{"formula": "Cd3SbClI2", "sg": "Pm, no. 6", "case": "Se-on-I substitution (2-fold site), 1-in-8 replacement", "xc": "GGA-PBEsol", "remark": "doubtful", "energy of substitution [eV]": 1.17}
{"formula": "InTi3N", "sg": "C2/m, no. 12", "case": "Si-on-In substitution, 1-in-6 replacement", "xc": "r²SCAN+SOC", "remark": "doubtful: it includes the strain energy of another functional's geometry", "energy of substitution [eV]": -0.68}
{"formula": "Cs4SSe", "sg": "R-3m, no. 166", "case": "N-on-S substitution, 1-in-4 replacement", "xc": "MS-B86bl", "remark": "doubtful: it includes the strain energy of another functional's geometry", "energy of substitution [eV]": 5.52}
{"formula": "Sn2Pb4S3Se3", "sg": "P1, no. 1", "case": "In-on-Sn substitution (next to 2 S and 4 Se), 1-in-4 replacement", "xc": "OFR2", "remark": "doubtful: it includes the strain energy of another functional's geometry", "energy of substitution [eV]": 0.06}